First-principles data

## CaNiGa6 (space group P4/mmm), Zn substituting for Ga (5-fold site), 1 in 24
DFT (r2SCAN) results
remark: doubtful: the average over energy may be far from the value at the Fermi level itself, and can even change the other way
near-Fermi-level density of states (DOS, window half-width ≈ 0.4 eV): 0.259 states/eV per atom

## ordered AlP0.2Sb0.8 (space group Imm2), neutral Al vacancy (next to 2 P and 2 Sb), calculated in a cell of 70 atoms
HLE16 results
computed largest gap near EF: 1.090 eV
computed energy separation between the highest filled and lowest empty states: 0.000 eV

## TiPd6Ni (space group P4/mmm), neutral Pd vacancy (site 2 of 2), 32-atom cell
DFT-PBEsol results
remark: doubtful
near-Fermi-level density of states (DOS, window half-width ≈ 0.4 eV): 1.157 states/eV per atom
spin polarisation near the Fermi level: 0.22 %
largest atomic spin magnetic moment: 0.645 Bohr magnetons

## zinc-blende GaN (space group F-43m), neutral Ga vacancy, 32-atom host supercell, Ga-rich regime
DFT-PBEsol results
formation enthalpy: 7.5 eV

## ζ-Ti4N3 (11-20), 7.4 Å slab
DFT (r2SCAN) results
surface energy γ: 2.9 J/m²

## HfNb2Se6, sheet
vdW-DF3-opt2 results
electron work function: 5.4 eV

## Ruddlesden-Popper Sr3Mn2O7, neutral Sr vacancy (9-fold site), calculated in a cell of 48 atoms
hybrid DFT (HSE06) results
remark: not the ground state
computed energy separation between the highest filled and lowest empty states: 0.000 eV
total magnetic moment per cell: 26 Bohr magnetons
largest atomic spin magnetic moment: 2.822 Bohr magnetons

## VNi2Zn (space group Cmmm)
DFT (r2SCAN) results
a-axis lattice constant: 3.625 angstrom
lattice constant b: 3.645 angstrom
c-axis lattice parameter: 7.013 angstrom
mass per unit volume: 8.379 g/cc
average nearest-neighbor distance ⟨dNN⟩: 2.518 angstrom
average distance between V and its 12 nearest neighbours: 2.545 angstrom